Crystal	Space group	System	Functional	Remark	Result
hydroxylated m-HfO2(-111) slab with 2.3 singly coordinated and 2.3 bridge-bonded OH groups per nm² of surface	-	N atom (in C6H18N3Sn; bonded to 2 C and Sn, and to Hf of the surface; one of 2 alike) of the adsorbed product of the step O-H* + Sn(NMe2)4 → O-Sn(NMe2)3* + HNMe2, coverage 0.76 per nm²	r2SCAN on r2SCAN+rVV10 geometries	the product may have lower forms	Bader effective charge of nitrogen in the ground state -1.26 e; Q_Bader of N (final state, incl. core-hole charge) -1.19 e; core-hole-induced increase in the adsorbate's Bader electron count (overestimates CT) 0.23; range of initial-state N 1s core-level shifts among like atoms (max − min) 0.21 eV
platinum dialuminide	Fm-3m, no. 225	N_{i} defect, most stable site, N next to 4 Al, host Pt displaced off the lattice sites	DFT-r2SCAN	-	Bader charge on N -2.42 e; nitrogen atomic volume V from Bader partitioning 19.3 Å³
dimerized Ge(100) (2×1) fully covered by OH/H pairs, one per dimer, with the OH groups in line along one side of the row	-	N atom (in C4H13N2Si; bonded to 2 C and Si) of the adsorbed product of the step O-H* + SiH(NMe2)3 → O-SiH(NMe2)2* + HNMe2, coverage 0.78 per nm²	r2SCAN on r2SCAN+rVV10 geometries	the product may have lower forms	Bader effective charge of nitrogen in the ground state -1.57 e; Q_Bader of N (final state, incl. core-hole charge) -1.34 e; core-hole-induced increase in the adsorbate's Bader electron count (overestimates CT) 0.13
dimerized Si(100) (2×1) fully covered by NH2/H pairs, one per dimer, with the NH2 groups in line along one side of the row	-	surface N atom (bonded to 2 H and Si, and to Si of the adsorbate; donating an H bond to N; 0.1 Å below the adsorbate-free surface's top heavy atom) beside intact adsorbed SiH2I2, coverage 0.85 per nm²	r2SCAN on r2SCAN+rVV10 geometries	at best metastable, as a reacted form is lower	Bader effective charge of nitrogen in the ground state -1.72 e; Q_Bader of N (final state, incl. core-hole charge) -1.49 e
monoclinic HfO2(001) between TiN(111) electrodes	-	added N atom (bonded to 3 Ti at 2.11 to 2.34 Å and 2 Hf at 2.14 to 2.17 Å; 1.4 Å outside the electrode's outer plane) at interstitial N (1.4 Å outside the electrode's outer plane) in a stack	DFT-r2SCAN	one small model of the interface	Bader atomic charge Q_B(N) in the electronic ground state -1.85 e
amorphous SiO2 film with TiN(001) top and bottom electrodes and 1.7 × 10¹⁴ cm⁻² of extra oxygen	-	N atom (bonded to 1 Si at 1.72 Å and 5 Ti at 2.16 to 2.66 Å; 3.0 Å from the defect's centre; 0.5 Å outside the electrode's outer plane) at an N vacancy (in the electrode's outer plane) in a stack	DFT-r2SCAN	one small model of the interface	Bader atomic charge Q_B(N) in the electronic ground state -2.12 e
CoSi2(111) without adsorbates, its outer trilayer consisting of one Co plane between two Si planes	-	N atom (bonded to 2 C and Al) of intact adsorbed Al(NMe2)3, coverage 0.91 per nm²	r2SCAN on r2SCAN+rVV10 geometries	-	Bader effective charge of nitrogen in the ground state -1.49 e
AlN (10-10) face with all top aluminum sites singly occupied by NH2 and all top nitrogen sites singly occupied by hydrogen	-	surface N atom (bonded to 3 Al, and to Mg of the adsorbate; 1.7 Å below the adsorbate-free surface's top heavy atom) beside the adsorbed product of the step N-H* + MgCp2 → N-Mg(C5H5)* + CpH, coverage 1.08 per nm²	r2SCAN on r2SCAN+rVV10 geometries	the product may have lower forms	Bader effective charge of nitrogen in the ground state -2.38 e; Q_Bader of N (final state, incl. core-hole charge) -1.76 e
TiN(111) with a complete NH monolayer at the would-be N positions	-	N atom (in C7H13N2Ti; bonded to 2 C and Ti; accepting an H bond from N) of the adsorbed product of the step N-Ti(C5H5)(NMe2)2* + NH3 → N-Ti(C5H5)(NH2)(NMe2)* + HNMe2 (earlier: TiCp(NMe2)3 binds at N-H and loses NMe2 as HNMe2), coverage 1.08 per nm²	r2SCAN on r2SCAN+rVV10 geometries	an idealized termination; the product may have lower forms; the hole is probably overscreened in this small cell	Q_Bader of N (final state, incl. core-hole charge) -1.18 e; core-hole-induced increase in the adsorbate's Bader electron count (overestimates CT) 0.60
pristine Cu(111)	-	N atom (in NH; bonded to H, and to 3 Cu of the surface) of the adsorbed product of the step NH2* → NH* + H* (earlier: NH2 is adsorbed alone), coverage 1.14 per nm²	r2SCAN on r2SCAN+rVV10 geometries	the product may have lower forms	Bader effective charge of nitrogen in the ground state -1.21 e; Q_Bader of N (final state, incl. core-hole charge) -1.23 e; core-hole-induced increase in the adsorbate's Bader electron count (overestimates CT) 0.83
Ru(0001), with a quarter layer of O in hcp hollows (2×2)	-	N atom (bonded to 2 C and Hf; one of 2 alike) of intact adsorbed Hf(NEtMe)4, coverage 0.57 per nm²	r2SCAN on r2SCAN+rVV10 geometries	-	Bader effective charge of nitrogen in the ground state -1.31 e; Q_Bader of N (final state, incl. core-hole charge) -1.20 e; core-hole-induced increase in the adsorbate's Bader electron count (overestimates CT) 0.49; range of initial-state N 1s core-level shifts among like atoms (max − min) 0.29 eV
metal-insulator-metal stack (monoclinic HfO2(001), TaN(001) electrodes)	-	N atom (bonded to 5 Ta at 2.02 to 2.46 Å; 3.5 Å from the defect's centre; in the electrode's outer plane) at Al on Hf's site (3.2 Å into the monoclinic HfO2(001) from the electrode's outer plane) in a stack	DFT-r2SCAN	one small model of the interface; the stack has a lower, rebuilt form; includes a wider rearrangement of the stack; atoms move off their sites	Bader atomic charge Q_B(N) in the electronic ground state -1.68 e
surface-hydroxylated m-ZrO2(001) (7.5 OH_br/nm²)	-	N atom (in C12H29N3Ta; bonded to C and Ta) of the adsorbed product of the step O-H* + Ta(NtBu)(NEt2)3 → O-Ta(NtBu)(NEt2)2* + HNEt2, coverage 0.93 per nm²	r2SCAN on r2SCAN+rVV10 geometries	the product may have lower forms	Bader effective charge of nitrogen in the ground state -1.23 e; Q_Bader of N (final state, incl. core-hole charge) -1.12 e; core-hole-induced increase in the adsorbate's Bader electron count (overestimates CT) 0.21